First-principles data

Q: What does DFT (r2SCAN) give for an O atom (bonded to 1 In, 1 Ga and 1 Zn; 3.24 Å from the defect) at interstitial H (charge -1; as a hydroxyl; nearest metals Zn at 2.6 Å, In at 2.7 Å, In at 2.7 Å, Ga at 3.0 Å and Ga at 3.3 Å) in InGaZnO₄ (amorphous, low density, 5.24 g/cm³) (remark: such values missed their lab check; a learned potential made the glass; metals trap two of the electrons, and in HSE06 such forms are almost never as stable as charge +1; includes a lasting rearrangement of the glass)?
A: The ¹⁷O C_Q is 4.85 MHz and the asymmetry η_Q of the quadrupole coupling tensor is 0.73.